First-principles data

compound  symmetry  case  functional  remark  result
tetragonal BaSr<sub>3</sub>Ti<sub>4</sub>O<sub>12</sub> (101)  P4/mmm, tetragonal  top layer a half-occupied layer of BaO, then TiO<sub>2</sub>, from the bulk band edges  r2SCAN meta-GGA  -  ionization potential 4.91 eV
orthorhombic potassium calcium bromide (100)  Pnma, orthorhombic  top layer 2 Br, then K  r2SCAN+rVV10  -  out-of-plane displacement of outer bromine atoms (positive away from the slab centre) -0.20 angstrom
silicon-I  -  Sn<sub>Si</sub>-Sb<sub>Si</sub> complex  HSE06 hybrid DFT  -  magnetic moment (q = +1) 0 μB
cubic bismuth germanate (110)  I-43d, cubic  top layer O, then a half-occupied layer of Bi, O and Ge  r2SCAN meta-GGA  -  occupied surface-state energy relative to the VBM 0.20 eV; E<sub>CBM</sub> − E<sub>SS</sub> (lowest unoccupied surface state) 0.74 eV; mean in-plane tensile surface stress 0.0 N/m
Y2Ru4IrB4  Fmmm  (111) surface, ending in half a plane of Ru over Y  r2SCAN meta-GGA  -  WF 3.65 eV
2H-tungsten diselenide  P6<sub>3</sub>/mmc, hexagonal  v<sub>W</sub>-P<sub>Se</sub> complex  r2SCAN meta-GGA  P_Se–v_W can rearrange into a lower defect  pair binding energy for (P<sub>Se</sub>–v<sub>W</sub>)′ formed from P<sub>Se</sub>′ + v<sub>W</sub><sup>×</sup> (energy released on pairing) 0.37 eV; pair binding energy for (P<sub>Se</sub>–v<sub>W</sub>)′′ formed from P<sub>Se</sub>′ + v<sub>W</sub>′ (energy released on pairing) -0.11 eV
orthorhombic yttrium sulfide  Pnma, orthorhombic  Y<sub>i</sub> defect  HSE06 hybrid DFT  further charges may be stable  (+3/+2) triple donor level above the valence band 1.25 eV; (+3/+2) triple donor level below the conduction band 0.20 eV; (+2/+1) double donor level above the valence band 1.37 eV; (+2/+1) double donor level below the conduction band 0.09 eV; (+1/0) donor level above the valence band 1.43 eV; (+1/0) donor level below the conduction band 0.02 eV
tetragonal lanthanum oxyfluoride  -  La<sub>i</sub> defect  r2SCAN with HSE06 band edges  further charges may be stable  zero-phonon line energy E<sub>ZPL</sub> for capture of a hole by the defect with charge +2 3.51 eV; relaxation energy E<sub>rel</sub> (hole capture, initial charge +2) 0.73 eV; mean energy of the phonons coupled to hole capture by a centre of charge +2 53 meV; lower limit on the Huang–Rhys factor for hole capture by a center of charge +2 13.7; classical hole capture barrier (q = +2) 2.64 eV; emission peak energy for radiative hole capture in charge state +2 2.78 eV
BaCu3InS4  Ama2  (110) surface, ending in 3 S over CuS, from the bulk band edges  r2SCAN meta-GGA  -  ionization potential 4.80 eV
USbTe  P4/nmm  (001) surface, ending in Te over U  r2SCAN+rVV10  -  out-of-plane displacement of outer tellurium atoms (positive away from the slab centre) 0.09 angstrom
cubic Ba<sub>2</sub>ZrTiO<sub>6</sub>  Fm-3m, cubic  La<sub>Ba</sub> defect  r2SCAN with HSE06 band edges  further charges may be stable  number of unpaired electrons per defect of charge +1 0.00; number of unpaired electrons per defect of charge 0 1
monoclinic Ca<sub>2</sub>CuGe<sub>2</sub> (20-1)  C2/m, monoclinic  top layer Ca, then CaGe  r2SCAN meta-GGA  -  out-of-plane displacement of outer calcium atoms (positive away from the slab centre) -0.01 angstrom
cubic CdZn<sub>3</sub>S<sub>4</sub>  P-43m, cubic  N<sub>S</sub> defect  r2SCAN with HSE06 band edges  further charges may be stable  (+2/0) transition level above the valence band 0.01 eV; (+2/0) transition level below the conduction band 2.93 eV; (0/-1) acceptor level above the valence band 0.59 eV; (0/-1) acceptor level below the conduction band 2.35 eV
LiHSeO3  P212121  (001) surface, ending in O over H  r2SCAN meta-GGA  -  out-of-plane displacement of outer oxygen atoms (positive away from the slab centre) -0.10 angstrom
triclinic Ba<sub>8</sub>Al<sub>10</sub>O<sub>5</sub>(BO<sub>3</sub>)<sub>12</sub>  P-1, triclinic  H<sub>i</sub> defect, in the growth that favours it most  r2SCAN with HSE06 band edges  -  formation energy ΔE<sub>f</sub> with the Fermi level at the center of the bandgap 1.11 eV
cubic GeV<sub>4</sub>S<sub>8</sub> (210)  F-43m, cubic  top layer S (out of VS), then S (out of 3 S), V, 2 S (out of 3 S), V (out of VS) and Ge, from the bulk band edges  r2SCAN meta-GGA  -  ionization potential 5.38 eV
Ca3Si8P14  P21/c  Si vacancy, site 4e at 0.08 0.19 0.46  r2SCAN with HSE06 band edges  further charges may be stable  number of unpaired electrons per defect of charge +1 1; number of unpaired electrons per defect of charge 0 0.00
SnB4O7  Pmn21  In on Sn's site  r2SCAN with HSE06 band edges  -  (+1/0) donor level above the valence band 1.43 eV; (+1/0) donor level below the conduction band 3.36 eV; (0/-1) acceptor level above the valence band 2.25 eV; (0/-1) acceptor level below the conduction band 2.54 eV
Ti3Zn3N  Fd-3m  (110) surface, ending in Ti2Zn3N over Zn and, on the other side, ending in Zn over 2 Ti  r2SCAN meta-GGA  -  mean specific surface energy 2.04 J/m²; mean tensile surface stress τ (in-plane average) 1.5 N/m
triclinic lutetium pyrogermanate  P-1, triclinic  Co<sub>Lu</sub> defect, site 2i at 0.23 0.45 0.24  r2SCAN with HSE06 band edges  further charges may be stable  (+1/0) donor level above the valence band 0.57 eV; (+1/0) donor level below the conduction band 4.74 eV; (0/-1) acceptor level above the valence band 2.23 eV; (0/-1) acceptor level below the conduction band 3.07 eV; (-1/-2) double acceptor level above the valence band 5.17 eV; (-1/-2) double acceptor level below the conduction band 0.13 eV
orthorhombic (H<sub>3</sub>O)LiSO<sub>4</sub>  Pna2<sub>1</sub>, orthorhombic  v<sub>H</sub> defect, site 4a at 0.01 0.18 0.48  HSE06 hybrid DFT  further charges may be stable  (0/-1) acceptor level above the valence band 0.70 eV; (0/-1) acceptor level below the conduction band 6.99 eV
Ba<sub>3</sub>MnVO<sub>8</sub>  R-3m, rhombohedral  random mixed crystal  r2SCAN+U  -  formation energy from the elements -2.77 eV per atom
titanium dioxide  -  interstitial nickel diffusion, anatase, q=+2, unpaired electrons: 2  r2SCAN meta-GGA  this method missed its lab check  three-dimensional diffusion barrier 0.65 eV
FeB-type TiSi  Pnma  dilute As solute  r2SCAN meta-GGA  it replaces Si  enthalpy of solution at saturation 0.77 eV; solute relaxation volume 1.9 Å³ per solute atom